DFT (r2SCAN) run on W5Si3 (I4/mcm, no. 140), W5Si3-type phase, under pure shear stress on (110) along [001] finished: normal strain εn across the shear plane at γ = 21% = 3.2 %, normal strain εn across the shear plane at γ = 24.5% = 4.3 %, normal strain εn across the shear plane at γ = 25.5% = 4.8 %, normal strain εn across the shear plane at γ = 26.2% = 5.1 %, normal strain εn across the shear plane at γ = 27.1% = 5.7 %, normal strain εn across the shear plane at γ = 28% = 11.9 %
LAK on r2SCAN geometries run on amorphous In-Zn oxide (In:Zn = 1:2), Zn atom (bonded to 5 O at 1.99 to 2.15 Å), defect-free, quenched sample 5 (remark: such values missed their lab check; a learned potential made the glass) finished: C_Q(⁶⁷Zn) = -6.4 MHz